Simulation summary

| compound | space group | experiment | theory | remark | result |
|---|---|---|---|---|---|
| HfZrIr2As2 | P-4m2 | - | hybrid DFT (HSE06) | - | cell volume per atom 18.8 A^3/atom |
| Y2S3 | C2/c | Y2S3 (monoclinic, P21/m): band gap = 2.58 eV | r2SCAN+D3(BJ) | - | calculated min. direct gap 2.161 eV |
| LaY<sub>3</sub>O<sub>6</sub> | R3, #146 | - | DFT (PBEsol) | without LO-TO splitting | highest Γ-point phonon frequency 580 cm⁻¹ |
| CdBeSSe | Pmn21 | - | DD-r2SCANH | - | calculated band gap 3.53 eV |
| Ga<sub>2</sub>AlN<sub>2</sub>P | P3m1, #156 | - | DFT (PBEsol) | - | cell volume per atom 13.7 A^3/atom |
| Tl<sub>4</sub>AsBi<sub>3</sub> | P-43m, #215 | - | HISS | - | cell volume per atom 37.1 A^3/atom |
| MoWO6 | P-1 | - | DFT-LDA | doubtful: it includes the strain energy of another functional's geometry | energy relative to the composition-weighted average of WO<sub>3</sub> and MoO<sub>3</sub> in their P21/c forms 5.615 meV per atom |
| WOCl<sub>3</sub> | Cmcm, #63 | WOCl3 (phase not stated): formation enthalpy = -694.1 kJ/mol (single crystal) | rVV10 | - | heat of formation -1.31 eV atom⁻¹ |